compound & symmetry & system & functional & remark & result \\
\hline
Si-I & - & complex of a substitutional Sb dopant and a substitutional Zn dopant (Sb$_{Si}$–Zn$_{Si}$), spin-polarized, total moment 1 μB at charge state 0 and 0 μB at charge state -1 & HISS & such values missed their lab check & PL FWHM (0 K, electron capture, initial charge 0) 0.18 eV; photoluminescence linewidth at 0 K for recombination of a valence-band hole with the defect in charge state -1 0.13 eV \\
wurtzite ZnO & P6$_{3}$mc, #186 & Re substitutional on Zn (Re$_{Zn}$), spin-polarized, total moment 1 μB at charge state +4 and 2 μB at charge state +3 & DD-r2SCAN & an unsure charge correction; such values missed their lab check & PL FWHM (0 K, electron capture, initial charge +4) 0.47 eV \\
monoclinic HfO2 & P21/c & Ti on Hf's site next to interstitial N, net spin 0 μB at charge -1 and 1 μB at charge -2, in a metastable form at charge -1 & HISS & one charge is never the lowest (negative U); the host also self-traps holes; such values missed their lab check & photoluminescence linewidth at 0 K for recombination of a valence-band hole with the defect in charge state -2 0.56 eV \\
diamond-cubic Ge & Fd-3m & Si on Ge's site next to a vacancy of Ge, net spin 0 μB at charge 0 and 1 μB at charge -1, in a metastable form at charge -1 & DD-r2SCAN & the spin is unsure; the pair isn't bound at some charges; depends on the cell's size; such values missed their lab check & photoluminescence linewidth at 0 K for recombination of a valence-band hole with the defect in charge state -1 0.04 eV \\
wurtzite GaN & - & complex of a P substitutional on N and the Ga self-interstitial (P$_{N}$–Ga$_{i}$), total spin moment of 0 μB in the +3 charge state and 1 μB in the +2 charge state, with a metastable structure in the +3 charge state & DD-r2SCAN & one charge is never the lowest (negative U); such values missed their lab check & PL FWHM (0 K, electron capture, initial charge +3) 0.33 eV; photoluminescence linewidth at 0 K for recombination of a valence-band hole with the defect in charge state +2 0.36 eV \\
rutile (TiO$_{2}$) & - & Cr substitutional on Ti (Cr$_{Ti}$), spin-polarized, total moment 1 μB at charge state +1 and 2 μB at charge state 0 & DD-r2SCAN & a lower electronic state was found; depends on the cell's size; such values missed their lab check & PL FWHM (0 K, electron capture, initial charge +1) 0.50 eV \\
ordered Hf$_{0.5}$Zr$_{0.5}$O$_{2}$ & Pc, #7 & Ag substitutional on Hf (Ag$_{Hf}$), spin-polarized, total moment 0 μB at charge state -1 and 1 μB at charge state -2 & HISS & such values missed their lab check & PL FWHM (0 K, electron capture, initial charge -1) 0.64 eV \\
rutile GeO$_{2}$ & - & Nb substitutional on Ge (Nb$_{Ge}$), spin-polarized, total moment 0 μB at charge state +1 and 1 μB at charge state 0 & r2SCAN & such values missed their lab check & photoluminescence linewidth at 0 K for recombination of a valence-band hole with the defect in charge state 0 0.56 eV \\
4H-SiC & P6$_{3}$mc, #186 & complex of a Be substitutional on Si and a Cl substitutional on C (Be$_{Si}$–Cl$_{C}$), h site of C, k site of Si, net magnetization 0 μB in the +1 charge state and 1 μB in the 0 charge state, +1 charge state in a metastable structure & DD-r2SCAN & such values missed their lab check & photoluminescence linewidth at 0 K for recombination of a valence-band hole with the defect in charge state 0 0.49 eV \\
corundum (Al$_{2}$O$_{3}$) & - & C substitutional on O (C$_{O}$), spin-polarized, total moment 1 μB at charge state +3 and 0 μB at charge state +2 & HISS & it has rearranged away from the named sites; such values missed their lab check & PL FWHM (0 K, electron capture, initial charge +3) 0.88 eV; photoluminescence linewidth at 0 K for recombination of a valence-band hole with the defect in charge state +2 0.88 eV \\
zinc-blende Si$_{0.5}$Ge$_{0.5}$ & F-43m, #216 & complex of a P substitutional on Ge and a vacancy on the Si sublattice (P$_{Ge}$–V$_{Si}$), ordered alloy, total magnetic moment 1 μB for q = 0 and 2 μB for q = -1 & r2SCAN & the spin is unsure; such values missed their lab check & PL FWHM (0 K, electron capture, initial charge 0) 0.08 eV; photoluminescence linewidth at 0 K for recombination of a valence-band hole with the defect in charge state -1 0.03 eV \\
wurtzite AlN & - & complex of a Be substitutional on Al and a vacancy on the N sublattice (Be$_{Al}$–V$_{N}$), spin-polarized, total moment 1 μB at charge state +1 and 0 μB at charge state 0 & HISS & such values missed their lab check & PL FWHM (0 K, electron capture, initial charge +1) 0.59 eV; photoluminescence linewidth at 0 K for recombination of a valence-band hole with the defect in charge state 0 0.58 eV \\
beta-Ga$_{2}$O$_{3}$ & - & complex of a C substitutional on O and a vacancy on the O sublattice (C$_{O}$–V$_{O}$), on O bonded to 3 Ga at 1.91 Å on average and O bonded to 4 Ga at 2.01 Å on average, magnetization 1 μB per cell at charge +1 and 0 μB per cell at charge 0, not the lowest-energy form at charge 0 & HISS & one charge is never the lowest (negative U); the host also self-traps holes; such values missed their lab check & photoluminescence linewidth at 0 K for recombination of a valence-band hole with the defect in charge state 0 0.59 eV \\
cubic C & Fd-3m, #227 & substitutional Zr dopant (Zr$_{C}$), spin-polarized, total moment 1 μB at charge state +1 and 0 μB at charge state 0 & HISS & such values missed their lab check & PL FWHM (0 K, electron capture, initial charge +1) 0.31 eV; photoluminescence linewidth at 0 K for recombination of a valence-band hole with the defect in charge state 0 0.32 eV \\
cubic Y$_{2}$O$_{3}$ & Ia-3, #206 & vacancy on the Y sublattice (V$_{Y}$), at the Y site with 6 O neighbors (average distance 2.28 Å), spin moment 2 μB in the +1 charge state and 1 μB in the 0 charge state & HISS & such values missed their lab check & PL FWHM (0 K, electron capture, initial charge +1) 0.57 eV \\
baddeleyite (ZrO$_{2}$) & - & Pd substitutional on Zr (Pd$_{Zr}$), total spin moment of 1 μB in the -1 charge state and 0 μB in the -2 charge state, with a metastable structure in the -2 charge state & r2SCAN & a lower electronic state was found; the host also self-traps holes; such values missed their lab check & photoluminescence linewidth at 0 K for recombination of a valence-band hole with the defect in charge state -2 0.50 eV \\
beta-Si$_{3}$N$_{4}$ & - & complex of a B substitutional on Si and a Si-on-N antisite (B$_{Si}$–Si$_{N}$), on N bonded to 3 Si at 1.73 Å on average, magnetization 1 μB per cell at charge -1 and 0 μB per cell at charge -2, not the lowest-energy form at charge -2 & HSE06 & one charge is never the lowest (negative U); the same atoms are lower as another defect; such values missed their lab check & photoluminescence linewidth at 0 K for recombination of a valence-band hole with the defect in charge state -2 0.57 eV \\
B1 MgO & - & Ag substitutional on Mg (Ag$_{Mg}$), spin-polarized, total moment 1 μB at charge state +2 and 2 μB at charge state +1 & DD-r2SCAN & such values missed their lab check & PL FWHM (0 K, electron capture, initial charge +2) 0.79 eV \\
rutile SnO2 & P42/mnm & Fe on Sn's site, net spin 4 μB at charge 0 and 5 μB at charge -1 & DD-r2SCAN & such values missed their lab check & PL FWHM (0 K, electron capture, initial charge 0) 0.60 eV \\
zinc-blende ZnS & - & Au substitutional on Zn (Au$_{Zn}$), spin-polarized, total moment 1 μB at charge state 0 and 0 μB at charge state -1 & DD-r2SCAN & such values missed their lab check & PL FWHM (0 K, electron capture, initial charge 0) 0.18 eV; photoluminescence linewidth at 0 K for recombination of a valence-band hole with the defect in charge state -1 0.16 eV \\
A-La$_{2}$O$_{3}$ & - & Ge substitutional on La (Ge$_{La}$), total spin moment of 1 μB in the 0 charge state and 0 μB in the -1 charge state, with a metastable structure in the -1 charge state & HISS & one charge is never the lowest (negative U); one vibration describes it poorly; the host also self-traps holes; such values missed their lab check & photoluminescence linewidth at 0 K for recombination of a valence-band hole with the defect in charge state -1 0.46 eV \\
zinc-blende AlAs & F-43m, #216 & Al-on-As antisite (Al$_{As}$), spin-polarized, total moment 2 μB at charge state 0 and 1 μB at charge state -1 & r2SCAN & such values missed their lab check & PL FWHM (0 K, electron capture, initial charge 0) 0.17 eV; photoluminescence linewidth at 0 K for recombination of a valence-band hole with the defect in charge state -1 0.17 eV \\
InGaZnO4 & P2/m & Li on Zn's site next to N on O's site, with its cations ordered, on the O site with 2 Ga + 2 Zn neighbours at a mean 2.03 Å, net spin 1 μB at charge -1 and 0 μB at charge -2 & r2SCAN & the pair isn't bound at some charges; one charge would lose its carrier to a band; such values missed their lab check & photoluminescence linewidth at 0 K for recombination of a valence-band hole with the defect in charge state -2 0.42 eV \\
bixbyite In$_{2}$O$_{3}$ & Ia-3, #206 & Ag substitutional on In (Ag$_{In}$), at the In site with 6 O neighbors (average distance 2.18 Å), spin moment 0 μB in the +2 charge state and 1 μB in the +1 charge state & DD-r2SCAN & a lower electronic state was found; such values missed their lab check & PL FWHM (0 K, electron capture, initial charge +2) 0.48 eV \\
zircon-type HfSiO$_{4}$ & - & Cu substitutional on Hf (Cu$_{Hf}$), spin-polarized, total moment 4 μB at charge state +1 and 3 μB at charge state 0 & HISS & the same atoms are lower as another defect; the spin is unsure; a lower electronic state was found; such values missed their lab check & PL FWHM (0 K, electron capture, initial charge +1) 0.56 eV \\
cubic BN & F-43m, #216 & vacancy on the B sublattice (V$_{B}$), spin-polarized, total moment 3 μB at charge state 0 and 2 μB at charge state -1 & HISS & such values missed their lab check & photoluminescence linewidth at 0 K for recombination of a valence-band hole with the defect in charge state -1 0.61 eV \\
zinc-blende InP & F-43m & interstitial P, net spin 1 μB at charge 0 and 0 μB at charge -1 & r2SCAN & one charge would lose its carrier to a band; such values missed their lab check & photoluminescence linewidth at 0 K for recombination of a valence-band hole with the defect in charge state -1 0.12 eV \\